Computed values

[PET-OMat-S (machine-learned potential)] ordered Zr₀.₅Ti₀.₅N (P3m1), neutral N vacancy (VN), 36-atom cell, from the pure elements: formation energy E_f = 3.08 eV
[DFT-LDA] ordered AlAs₀.₅Sb₀.₅ (P3m1), neutral antisite As on the Sb sublattice (AsSb) (site 3 of 3), 48-atom cell, from the pure elements (remark: doubtful: it includes the strain energy of another functional's geometry): formation energy E_f = -0.60 eV
[rVV10] ordered WSe₀.₂₅Te₁.₇₅ (Cm), neutral O interstitial (Oᵢ), 24-atom cell, from the pure elements: formation energy E_f = -1.32 eV
[r²SCAN] As1 Ga1 In1 P1 (C222), neutral antisite In on the Ga sublattice (InGa), under -2.4% of biaxial strain in the (110) plane (on the ordered crystal's own axes), 32-atom cell, from the pure elements (remark: doubtful: it includes the strain energy of another functional's geometry): formation energy E_f = 0.15 eV
[rev-vdW-DF2] Bi1 Ge1 Sb3 Te7 (P3m1), neutral Sb vacancy (VSb) (site 3 of 3), 36-atom cell, from the pure elements: formation energy E_f = 1.63 eV
[r²SCAN+rVV10] TiNbAl6 (C2/m), neutral Al vacancy (next to 8 Al, 1 Nb and 3 Ti), 24-atom cell, from the pure elements: formation energy E_f = 2.97 eV
[r²SCAN] C2 Nb1 Ti1 (P4/mmm), neutral C vacancy (VC) (next to 4 Nb and 2 Ti), 32-atom cell, from the pure elements: formation energy E_f = 0.67 eV
[PET-OMat-S (machine-learned potential)] Al1 Lu1 Ni1 Re1 (F4̄3m), neutral antisite Ni on the Lu sublattice (NiLu), 32-atom cell, from the pure elements: formation energy E_f = -0.54 eV
[r²SCAN] As3 Ga1 In2 (P3m1), neutral H interstitial (Hᵢ), 24-atom cell, from the pure elements (remark: doubtful): formation energy E_f = 1.36 eV
[GGA-PBEsol] HfZr3O8 (Pmm2), neutral O vacancy (site 4 of 6), 24-atom cell, from the pure elements: formation energy E_f = 5.97 eV
[MACE-MPA-0 (machine-learned potential)] Ba2SrSi6 (P-1), neutral Si vacancy (site 1 of 3), 36-atom cell, from the pure elements: formation energy E_f = 0.65 eV
[DFT-LDA] ordered Mg₀.₅Zn₀.₅Se (R3̄m), neutral Zn vacancy (VZn), 28-atom cell, from the pure elements (remark: doubtful: it includes the strain energy of another functional's geometry): formation energy E_f = 2.28 eV